Within r2SCAN, Sr3MgAg2 (P4/mmm) is found to have a formation energy of -0.16 eV per atom.
Within PBEsol, tetragonal Na2BaSiSe4 (I-42m, tetragonal) is found to have a calculated band gap of 2.18 eV.